First-principles data

RbSb [P21/c], (101) surface by r2SCAN+rVV10 → surface formation energy 0.25 J m⁻²